First-principles data

compound, system, theory, heat of solution of palladium on the ruthenium sublattice [eV], enthalpy of solution of Pd substituting for Ru at the solubility limit [eV], Pd_Ru defect relaxation volume ΔV_rel [Å3], Eb(Pd_Ru–vacancy) [eV]
CsCl-type RuTi, dilute-limit Pd incorporation, r2SCAN, -0.63, 0.40, 1.8, 0.22